Relaxed structures from a DFT study of interstitial F at the (111) twin boundary in MnP-type NiSi

They can include metastable forms and reference structures, such as a clean host or a free molecule. Learned potentials proposed many of the starting structures, and made any amorphous part.

A periodic cell (FNi120Si120), relaxed in r2SCAN with the first 42 atoms held:
241
Lattice="10.3848 6.2326 0 -7.9396 6.2326 0 0 0 25.4229" pbc="T T T"
Ni 0.103 1.314 0
Ni -0.793 5.013 0
Ni 5.316 5.013 0
Ni -1.729 7.547 0
Ni 4.38 7.547 0
Ni 3.484 11.246 0
Si -4.029 7.242 1.133
Si 2.079 7.241 1.133
Si 8.188 7.241 1.133
Ni 2.18 2.553 1.3
Si -0.035 3.245 1.3
Si -2.482 4.264 1.333
Si 3.626 4.264 1.333
Ni 0.349 8.785 1.3
Ni 6.457 8.785 1.3
Si -1.867 9.478 1.3
Si 4.241 9.478 1.3
Si 1.794 10.497 1.333
Ni -4.705 5.041 1.553
Ni 1.403 5.041 1.553
Ni 7.512 5.041 1.553
Si -6.441 6.582 1.653
Si -0.333 6.581 1.653
Si 5.776 6.581 1.653
Si -6.441 6.582 23.769
Si -0.333 6.581 23.769
Si 5.776 6.581 23.769
Ni -4.705 5.041 23.87
Ni 1.403 5.041 23.87
Ni 7.512 5.041 23.87
Ni 2.18 2.553 24.123
Si -0.035 3.245 24.123
Si -2.482 4.264 24.09
Si 3.626 4.264 24.09
Ni 0.349 8.785 24.123
Ni 6.457 8.785 24.123
Si -1.867 9.478 24.123
Si 4.241 9.478 24.123
Si 1.794 10.497 24.09
Si -4.029 7.242 24.29
Si 2.079 7.241 24.29
Si 8.188 7.241 24.29
Ni -2.553 6.247 2.484
Ni 3.556 6.248 2.48
Ni 9.664 6.247 2.479
Ni -1.696 2.527 2.755
Ni -3.527 8.76 2.754
Ni 2.581 8.758 2.753
Si 2.137 2.175 3.497
Si 0.308 8.407 3.5
Si 6.418 8.406 3.5
Ni 0.427 3.696 3.665
Ni -1.402 9.927 3.665
Ni 4.706 9.925 3.662
Si -4.286 5.474 3.803
Si 1.82 5.483 3.803
Si 7.929 5.48 3.805
Si -1.822 4.498 3.885
Si 4.286 4.501 3.879
Si 2.454 10.729 3.88
Ni -6.52 6.239 3.993
Ni -0.412 6.242 3.999
Ni 5.699 6.243 3.998
Si -0.299 1.535 4.238
Si -2.132 7.769 4.245
Si 3.974 7.766 4.241
Ni -4.387 7.475 4.972
Ni 1.719 7.478 4.985
Ni 7.831 7.479 4.986
Ni -3.537 3.736 5.235
Ni 2.565 3.744 5.226
Ni 0.737 9.971 5.235
Si 0.309 3.434 5.948
Si -1.517 9.665 5.95
Si 4.589 9.66 5.944
Ni -1.398 4.963 6.172
Ni 4.716 4.969 6.161
Ni 2.884 11.192 6.159
Si -6.105 6.723 6.298
Si -0.002 6.726 6.312
Si 6.114 6.728 6.313
Si -3.648 5.729 6.381
Si 2.462 5.731 6.391
Si 8.569 5.731 6.379
Ni -0.419 1.262 6.52
Ni -2.26 7.495 6.533
Ni 3.855 7.495 6.527
Si -2.128 2.793 6.748
Si 3.981 2.801 6.703
Si 2.146 9.022 6.735
Ni 1.721 2.483 7.442
Ni -0.112 8.715 7.461
Ni 6.001 8.721 7.451
Ni -5.365 4.97 7.698
Ni 0.74 4.978 7.71
Ni 6.853 4.974 7.707
Si 2.764 10.915 8.439
Si -1.514 4.692 8.464
Si 4.587 4.699 8.45
Ni -3.242 6.211 8.7
Ni 2.859 6.216 8.711
Ni 8.995 6.21 8.68
Si 0.008 1.734 8.8
Si -1.815 7.944 8.817
Si 4.294 7.945 8.808
Si -5.481 6.962 8.871
Si 0.636 6.971 8.895
Si 6.761 6.981 8.885
Ni -2.241 2.527 9.035
Ni 3.866 2.5 8.955
Ni 2.037 8.757 9.013
Si -3.957 4.047 9.199
Si 2.16 4.045 9.178
Si 0.328 10.275 9.195
Ni -0.128 3.697 9.95
Ni 5.979 3.692 9.931
Ni 4.149 9.928 9.924
Ni -7.209 6.211 10.203
Ni -1.097 6.209 10.236
Ni 5.026 6.204 10.188
Si -3.331 5.855 11.047
Si 8.926 5.916 11.032
Si 2.862 5.85 11.123
Ni -5.091 7.386 11.14
Ni 1.055 7.415 11.126
Ni 7.148 7.456 11.164
Si 4.29 2.871 11.255
Ni 2.083 3.654 11.35
Si 0.637 1.957 11.371
Si -1.801 3.005 11.409
Ni -4.031 3.669 11.407
Si -1.183 8.193 11.392
Si 4.877 8.217 11.355
Si 2.465 9.275 11.38
Ni 0.275 9.907 11.41
Si 6.627 5.244 11.489
Si -5.754 5.202 11.575
Si 0.409 5.22 11.574
Ni -1.048 1.235 12.711
F 4.61 3.909 12.712
Ni -1.927 4.919 12.711
Ni 5.096 6.346 12.712
Ni -2.874 7.396 12.712
Ni 3.078 7.555 12.711
Ni 2.358 11.193 12.71
Si -5.754 5.202 13.848
Si 0.409 5.22 13.848
Si 6.627 5.243 13.934
Si -1.801 3.005 14.013
Ni -4.031 3.668 14.016
Si -1.183 8.192 14.031
Si 2.465 9.276 14.042
Ni 0.275 9.906 14.013
Si 0.637 1.955 14.051
Ni 2.082 3.654 14.073
Si 4.877 8.216 14.067
Si 4.289 2.871 14.168
Si 2.862 5.849 14.299
Ni -5.091 7.386 14.284
Ni 1.056 7.414 14.296
Ni 7.149 7.455 14.259
Si -3.331 5.855 14.375
Si 8.927 5.915 14.389
Ni -7.209 6.211 15.221
Ni -1.097 6.208 15.187
Ni 5.026 6.203 15.235
Ni -0.127 3.696 15.473
Ni 5.979 3.691 15.492
Ni 4.15 9.928 15.498
Si -3.957 4.047 16.224
Si 2.16 4.044 16.244
Si 0.328 10.275 16.228
Ni -2.241 2.526 16.386
Ni 2.037 8.757 16.407
Ni 3.866 2.499 16.467
Si 0.636 6.971 16.527
Si 6.761 6.98 16.537
Si 0.007 1.734 16.623
Si -5.481 6.962 16.553
Si -1.816 7.943 16.606
Si 4.293 7.944 16.615
Ni -3.242 6.21 16.724
Ni 2.858 6.215 16.711
Ni 8.994 6.21 16.743
Si -1.514 4.691 16.959
Si 4.586 4.698 16.972
Si 2.765 10.913 16.984
Ni -5.364 4.97 17.726
Ni 0.74 4.978 17.713
Ni 6.853 4.974 17.716
Ni 1.721 2.482 17.982
Ni -0.112 8.714 17.963
Ni 6.001 8.72 17.972
Si -2.127 2.792 18.674
Si 3.981 2.801 18.719
Si 2.146 9.022 18.687
Ni -0.419 1.261 18.903
Ni -2.26 7.495 18.89
Ni 3.855 7.495 18.896
Si -3.648 5.729 19.042
Si 2.462 5.731 19.032
Si 8.57 5.73 19.043
Si -6.105 6.722 19.125
Si -0.002 6.726 19.111
Si 6.113 6.728 19.11
Ni -1.398 4.962 19.251
Ni 4.716 4.969 19.261
Ni 2.884 11.192 19.263
Si 0.309 3.434 19.475
Si -1.518 9.664 19.474
Si 4.589 9.659 19.48
Ni -3.537 3.736 20.187
Ni 2.565 3.745 20.196
Ni 0.737 9.971 20.187
Ni 1.719 7.477 20.438
Ni 7.83 7.479 20.436
Ni -4.387 7.475 20.451
Si -0.3 1.536 21.185
Si -2.132 7.769 21.178
Si 3.975 7.767 21.182
Ni -6.519 6.238 21.43
Ni -0.411 6.242 21.424
Ni 5.699 6.243 21.424
Si -1.821 4.499 21.537
Si 4.287 4.501 21.543
Si 2.454 10.729 21.542
Si -4.286 5.473 21.62
Si 1.82 5.483 21.62
Si 7.929 5.48 21.619
Ni 0.427 3.696 21.759
Ni -1.402 9.927 21.759
Ni 4.706 9.925 21.763
Si 2.136 2.175 21.926
Si 0.308 8.407 21.923
Si 6.417 8.406 21.923
Ni -1.697 2.527 22.667
Ni -3.527 8.76 22.669
Ni 2.58 8.758 22.67
Ni -2.553 6.247 22.938
Ni 3.556 6.248 22.942
Ni 9.664 6.247 22.943

A slab (FNi120Si120), relaxed in r2SCAN with the first 42 atoms held:
241
Lattice="10.3848 6.2326 0 -7.9396 6.2326 0 0 0 37.08" pbc="T T F"
Si -6.46 6.604 17.323
Si -0.352 6.603 17.323
Si 5.756 6.603 17.323
Ni -4.723 5.061 17.432
Ni 1.385 5.062 17.432
Ni 7.494 5.061 17.432
Si -2.501 4.282 17.643
Si 3.607 4.282 17.643
Si 1.776 10.515 17.643
Ni 2.162 2.571 17.686
Si -0.055 3.265 17.675
Ni 0.33 8.804 17.686
Ni 6.438 8.804 17.686
Si -1.886 9.498 17.675
Si 4.222 9.498 17.675
Si -4.05 7.264 17.844
Si 2.059 7.263 17.844
Si 8.167 7.263 17.844
Ni 0.085 1.333 18.978
Ni -0.811 5.036 18.977
Ni 5.298 5.035 18.977
Ni -1.746 7.565 18.978
Ni 4.362 7.565 18.978
Ni 3.466 11.268 18.977
Si -4.04 7.27 20.108
Si 2.068 7.269 20.108
Si 8.176 7.269 20.108
Ni 2.168 2.575 20.275
Si -0.048 3.268 20.272
Si -2.494 4.283 20.309
Si 3.614 4.283 20.309
Ni 0.337 8.808 20.275
Ni 6.445 8.808 20.275
Si -1.879 9.5 20.272
Si 4.229 9.5 20.272
Si 1.783 10.516 20.309
Ni -4.713 5.064 20.511
Ni 1.395 5.064 20.511
Ni 7.504 5.064 20.511
Si -6.449 6.605 20.629
Si -0.341 6.605 20.629
Si 5.767 6.605 20.629
Ni -0.962 0.998 6.497
Ni -2.793 7.231 6.497
Ni 3.316 7.231 6.497
Ni -1.703 4.898 6.859
Ni 4.405 4.897 6.859
Ni 2.574 11.131 6.859
Si -5.632 5.252 7.184
Si 0.476 5.253 7.184
Si 6.584 5.253 7.184
Si 0.715 1.931 7.528
Si -1.793 2.801 7.472
Si 4.315 2.801 7.472
Si -1.116 8.164 7.528
Si 4.992 8.164 7.528
Si 2.484 9.034 7.472
Ni -3.953 3.648 7.608
Ni 2.155 3.648 7.608
Ni 0.324 9.881 7.608
Ni -5.076 7.368 7.868
Ni 1.033 7.368 7.867
Ni 7.141 7.368 7.868
Si -3.357 5.816 8.051
Si 2.751 5.816 8.051
Si 8.859 5.816 8.051
Ni -7.154 6.215 8.805
Ni -1.046 6.215 8.805
Ni 5.062 6.215 8.805
Ni -0.141 3.711 8.913
Ni 5.967 3.711 8.913
Ni 4.136 9.943 8.913
Si -4.02 4.026 9.792
Si 2.088 4.026 9.792
Si 0.257 10.258 9.792
Ni -2.258 2.535 9.916
Ni 3.85 2.535 9.916
Ni 2.019 8.768 9.915
Si 0.001 1.756 10.108
Si -5.479 6.988 10.109
Si 0.629 6.988 10.109
Si 6.737 6.988 10.109
Si -1.831 7.989 10.108
Si 4.278 7.989 10.108
Ni -3.239 6.218 10.314
Ni 2.869 6.218 10.314
Ni 8.977 6.218 10.314
Si -1.516 4.671 10.48
Si 4.593 4.671 10.48
Si 2.761 10.904 10.48
Ni -5.393 4.994 11.28
Ni 0.715 4.994 11.28
Ni 6.824 4.994 11.281
Ni 1.69 2.5 11.528
Ni -0.142 8.732 11.528
Ni 5.967 8.732 11.528
Si -2.161 2.814 12.206
Si 3.948 2.814 12.206
Si 2.116 9.046 12.206
Ni -0.445 1.291 12.438
Ni -2.277 7.524 12.438
Ni 3.832 7.524 12.439
Si -3.676 5.758 12.603
Si 2.432 5.758 12.603
Si 8.541 5.758 12.603
Si -6.138 6.747 12.669
Si -0.029 6.747 12.669
Si 6.079 6.747 12.669
Ni -1.429 4.983 12.79
Ni 4.679 4.983 12.79
Ni 2.848 11.215 12.79
Si 0.28 3.452 13.023
Si -1.551 9.684 13.023
Si 4.557 9.684 13.023
Ni -3.561 3.758 13.736
Ni 2.547 3.758 13.736
Ni 0.716 9.99 13.735
Ni -4.411 7.506 13.989
Ni 1.697 7.506 13.989
Ni 7.806 7.506 13.989
Si -0.323 1.557 14.729
Si -2.155 7.789 14.73
Si 3.953 7.789 14.729
Ni -6.544 6.264 14.98
Ni -0.437 6.264 14.98
Ni 5.672 6.264 14.98
Si -1.845 4.518 15.084
Si 4.263 4.518 15.084
Si 2.431 10.751 15.084
Si -4.31 5.503 15.17
Si 1.798 5.503 15.171
Si 7.906 5.503 15.17
Ni 0.404 3.721 15.306
Ni -1.428 9.954 15.306
Ni 4.68 9.954 15.306
Si 2.116 2.201 15.479
Si 0.284 8.433 15.48
Si 6.392 8.433 15.48
Ni -1.717 2.547 16.219
Ni -3.549 8.78 16.219
Ni 2.559 8.78 16.219
Ni -2.574 6.267 16.494
Ni 3.534 6.266 16.494
Ni 9.642 6.266 16.494
Ni -2.561 6.269 21.453
Ni 3.545 6.271 21.455
Ni 9.657 6.27 21.451
Ni -1.707 2.552 21.735
Ni -3.54 8.784 21.734
Ni 2.571 8.783 21.736
Si 2.125 2.199 22.476
Si 0.297 8.433 22.476
Si 6.404 8.432 22.477
Ni 0.416 3.722 22.636
Ni -1.413 9.956 22.631
Ni 4.694 9.95 22.639
Si -4.301 5.504 22.773
Si 1.808 5.504 22.776
Si 7.917 5.509 22.773
Si -1.833 4.523 22.874
Si 4.275 4.525 22.865
Si 2.445 10.756 22.869
Ni -6.535 6.265 22.977
Ni -0.427 6.266 22.979
Ni 5.684 6.266 22.975
Si -0.312 1.56 23.221
Si -2.142 7.794 23.214
Si 3.965 7.789 23.226
Ni -4.399 7.506 23.96
Ni 1.714 7.502 23.96
Ni 7.819 7.509 23.964
Ni -3.552 3.762 24.214
Ni 2.557 3.763 24.206
Ni 0.726 9.997 24.208
Si 0.295 3.456 24.925
Si -1.536 9.687 24.916
Si 4.572 9.684 24.929
Ni -1.422 4.988 25.179
Ni 4.697 4.99 25.16
Ni 2.859 11.223 25.17
Si -3.662 5.76 25.342
Si 8.555 5.763 25.341
Si -6.114 6.738 25.288
Si -0.007 6.742 25.287
Si 6.098 6.747 25.291
Si 2.449 5.753 25.362
Ni -0.424 1.297 25.514
Ni -2.256 7.527 25.502
Ni 3.843 7.519 25.525
Si -2.149 2.817 25.729
Si 3.965 2.824 25.717
Si 2.13 9.053 25.719
Ni 1.711 2.494 26.42
Ni -0.123 8.74 26.42
Ni 5.977 8.728 26.438
Ni -5.365 4.979 26.666
Ni 0.733 4.977 26.669
Ni 6.846 4.986 26.659
Si -1.494 4.67 27.497
Si 4.596 4.701 27.475
Si 2.77 10.917 27.478
Ni -3.206 6.208 27.616
Ni 9.001 6.22 27.62
Ni 2.857 6.219 27.678
Si 0.037 1.743 27.842
Si 0.613 6.972 27.834
Si -1.805 7.974 27.819
Si 4.303 7.956 27.844
Si -5.471 6.956 27.863
Si 6.735 6.951 27.878
Ni -2.239 2.496 27.991
Ni 3.867 2.505 27.976
Ni 2.031 8.741 27.983
Si 2.152 4.042 28.151
Si -3.953 4.05 28.175
Si 0.318 10.294 28.164
Ni 5.999 3.724 28.943
Ni 4.171 9.951 28.947
Ni -0.112 3.718 29.022
Ni -7.182 6.2 29.244
Ni -1.084 6.214 29.227
Ni 5.015 6.2 29.266
Si -3.211 5.871 30.006
Si 8.994 5.896 30.004
Ni 1.033 7.352 30.045
Si 2.858 5.846 30.056
Ni -5.067 7.353 30.085
Ni 7.128 7.359 30.101
Si 4.352 2.761 30.334
Ni -3.923 3.614 30.342
Ni 2.206 3.599 30.297
Si 2.512 8.987 30.338
Ni 0.375 9.852 30.327
Si 0.632 1.955 30.386
Si -1.786 2.775 30.356
Si -1.195 8.205 30.374
Si 4.888 8.205 30.401
Si -5.506 5.215 30.592
Si 0.522 5.234 30.646
Si 6.709 5.208 30.598
F 0.115 5.069 32.189

A slab (FNi120Si120), relaxed in r2SCAN with the first 42 atoms held:
241
Lattice="10.3848 6.2326 0 -7.9396 6.2326 0 0 0 37.08" pbc="T T F"
Si -6.46 6.604 17.323
Si -0.352 6.603 17.323
Si 5.756 6.603 17.323
Ni -4.723 5.061 17.432
Ni 1.385 5.062 17.432
Ni 7.494 5.061 17.432
Si -2.501 4.282 17.643
Si 3.607 4.282 17.643
Si 1.776 10.515 17.643
Ni 2.162 2.571 17.686
Si -0.055 3.265 17.675
Ni 0.33 8.804 17.686
Ni 6.438 8.804 17.686
Si -1.886 9.498 17.675
Si 4.222 9.498 17.675
Si -4.05 7.264 17.844
Si 2.059 7.263 17.844
Si 8.167 7.263 17.844
Ni 0.085 1.333 18.978
Ni -0.811 5.036 18.977
Ni 5.298 5.035 18.977
Ni -1.746 7.565 18.978
Ni 4.362 7.565 18.978
Ni 3.466 11.268 18.977
Si -4.04 7.27 20.108
Si 2.068 7.269 20.108
Si 8.176 7.269 20.108
Ni 2.168 2.575 20.275
Si -0.048 3.268 20.272
Si -2.494 4.283 20.309
Si 3.614 4.283 20.309
Ni 0.337 8.808 20.275
Ni 6.445 8.808 20.275
Si -1.879 9.5 20.272
Si 4.229 9.5 20.272
Si 1.783 10.516 20.309
Ni -4.713 5.064 20.511
Ni 1.395 5.064 20.511
Ni 7.504 5.064 20.511
Si -6.449 6.605 20.629
Si -0.341 6.605 20.629
Si 5.767 6.605 20.629
F -4.231 8.403 4.808
Ni -1.065 0.955 6.438
Si 3.652 2.485 6.37
Ni 3.357 7.224 6.537
Ni -1.688 4.81 6.841
Ni 2.529 11.182 6.828
Si -5.692 5.149 7.17
Si 0.473 5.261 7.18
Si 6.538 5.134 7.269
Ni 4.451 4.203 7.441
Si 0.591 1.859 7.515
Si -1.839 2.743 7.469
Ni 2.027 3.571 7.542
Si -0.89 8.211 7.477
Si 2.571 9.065 7.465
Ni -3.943 3.637 7.598
Si 4.984 8.201 7.575
Ni 0.435 9.909 7.632
Ni -5.235 7.286 7.8
Ni 7.078 7.316 7.828
Si -3.395 5.804 7.881
Ni 1.138 7.339 7.86
Si 2.813 5.686 7.987
Ni -2.927 7.955 7.981
Si 8.836 5.846 8.079
Ni -1.063 6.234 8.73
Ni -7.183 6.192 8.848
Ni 5.02 6.2 8.777
Ni -0.174 3.68 8.894
Ni 4.172 9.945 8.989
Ni 6.136 3.719 9.112
Si 2.085 3.989 9.751
Si -3.993 4.058 9.781
Si 0.333 10.28 9.835
Ni -2.281 2.528 9.895
Ni 2.038 8.751 9.922
Ni 3.837 2.538 9.995
Si -0.015 1.76 10.128
Si -5.501 7.002 10.114
Si 0.615 6.972 10.081
Si 6.725 6.965 10.091
Si -1.823 7.958 10.147
Si 4.271 7.957 10.123
Ni -3.269 6.237 10.24
Ni 2.849 6.197 10.274
Ni 8.979 6.225 10.343
Si -1.518 4.701 10.45
Si 4.602 4.672 10.477
Si 2.761 10.891 10.517
Ni -5.389 4.999 11.272
Ni 0.725 4.977 11.265
Ni 6.844 4.998 11.315
Ni 1.688 2.501 11.531
Ni -0.144 8.728 11.529
Ni 5.965 8.733 11.509
Si -2.161 2.815 12.189
Si 3.955 2.822 12.233
Si 2.113 9.04 12.213
Ni -0.441 1.296 12.445
Ni -2.277 7.519 12.443
Ni 3.83 7.516 12.438
Si -3.668 5.758 12.57
Si 2.433 5.751 12.586
Si 8.551 5.767 12.625
Si -6.13 6.745 12.673
Si -0.026 6.733 12.653
Si 6.083 6.753 12.668
Ni -1.426 4.974 12.778
Ni 4.679 4.991 12.796
Ni 2.856 11.212 12.807
Si 0.282 3.453 13.025
Si -1.552 9.686 13.037
Si 4.562 9.68 13.016
Ni -3.561 3.761 13.721
Ni 2.547 3.762 13.74
Ni 0.714 9.993 13.741
Ni -4.406 7.501 13.994
Ni 1.693 7.502 13.979
Ni 7.804 7.516 13.99
Si -0.321 1.56 14.733
Si -2.152 7.79 14.733
Si 3.949 7.788 14.729
Ni -6.542 6.263 14.98
Ni -0.435 6.262 14.975
Ni 5.672 6.27 14.98
Si -1.846 4.517 15.076
Si 4.266 4.522 15.086
Si 2.43 10.753 15.092
Si -4.309 5.498 15.167
Si 1.799 5.507 15.171
Si 7.904 5.51 15.174
Ni 0.406 3.723 15.308
Ni -1.422 9.953 15.318
Ni 4.679 9.954 15.301
Si 2.118 2.2 15.479
Si 0.288 8.429 15.478
Si 6.392 8.439 15.478
Ni -1.717 2.549 16.219
Ni -3.549 8.781 16.218
Ni 2.559 8.78 16.218
Ni -2.576 6.265 16.488
Ni 3.537 6.268 16.497
Ni 9.644 6.269 16.496
Ni -2.56 6.27 21.451
Ni 3.548 6.27 21.451
Ni 9.656 6.27 21.451
Ni -1.707 2.551 21.734
Ni -3.538 8.784 21.734
Ni 2.57 8.784 21.734
Si 2.128 2.2 22.477
Si 0.296 8.432 22.477
Si 6.405 8.432 22.477
Ni 0.418 3.721 22.634
Ni -1.413 9.954 22.634
Ni 4.695 9.953 22.634
Si -4.299 5.505 22.773
Si 1.809 5.505 22.773
Si 7.917 5.506 22.773
Si -1.832 4.523 22.87
Si 4.276 4.522 22.87
Si 2.445 10.755 22.87
Ni -6.535 6.266 22.979
Ni -0.427 6.266 22.979
Ni 5.681 6.266 22.979
Si -0.311 1.56 23.217
Si -2.143 7.792 23.217
Si 3.966 7.792 23.217
Ni -4.397 7.505 23.961
Ni 1.711 7.505 23.961
Ni 7.819 7.505 23.961
Ni -3.55 3.761 24.211
Ni 2.558 3.761 24.211
Ni 0.727 9.993 24.21
Si 0.297 3.45 24.924
Si -1.534 9.683 24.923
Si 4.574 9.683 24.923
Ni -1.416 4.988 25.172
Ni 4.692 4.988 25.172
Ni 2.86 11.221 25.172
Si -3.661 5.758 25.342
Si 2.447 5.758 25.342
Si 8.555 5.758 25.342
Si -6.113 6.742 25.294
Si -0.005 6.742 25.293
Si 6.103 6.742 25.294
Ni -0.422 1.29 25.508
Ni -2.254 7.523 25.508
Ni 3.854 7.522 25.507
Si -2.145 2.815 25.723
Si 3.963 2.816 25.723
Si 2.132 9.048 25.723
Ni 1.708 2.497 26.434
Ni -0.123 8.73 26.434
Ni 5.985 8.73 26.434
Ni -5.367 4.977 26.663
Ni 0.741 4.977 26.663
Ni 6.849 4.977 26.663
Si -1.504 4.68 27.481
Si 4.604 4.68 27.481
Si 2.773 10.913 27.481
Ni -3.214 6.212 27.619
Ni 2.894 6.212 27.619
Ni 9.002 6.212 27.619
Si 0.032 1.729 27.832
Si -1.799 7.962 27.831
Si 4.309 7.962 27.831
Si -5.475 6.952 27.868
Si 0.633 6.952 27.868
Si 6.741 6.952 27.868
Ni -2.243 2.499 27.986
Ni 3.866 2.499 27.985
Ni 2.034 8.732 27.986
Si -3.955 4.054 28.173
Si 2.153 4.054 28.173
Si 0.321 10.287 28.173
Ni -0.108 3.715 28.952
Ni 6 3.715 28.952
Ni 4.169 9.948 28.953
Ni -7.187 6.202 29.251
Ni -1.079 6.202 29.25
Ni 5.029 6.202 29.25
Si -3.224 5.887 30.006
Si 2.884 5.887 30.006
Si 8.992 5.887 30.006
Ni -5.085 7.357 30.094
Ni 1.023 7.357 30.094
Ni 7.131 7.357 30.094
Si -1.766 2.759 30.347
Si 4.342 2.759 30.347
Ni -3.908 3.616 30.338
Ni 2.2 3.616 30.338
Si 2.511 8.992 30.347
Ni 0.369 9.848 30.338
Si 0.617 1.974 30.393
Si -1.214 8.206 30.392
Si 4.894 8.206 30.392
Si -5.508 5.21 30.598
Si 0.6 5.21 30.598
Si 6.708 5.21 30.598
